r2SCAN+rVV10 predicts that Tl5InCl6 (space group C2/m) has a Cl 3p PDOS per atom integrated over occupied states of 5.4 and an occupied Cl 3p band centre relative to the VBM of -2.68 eV.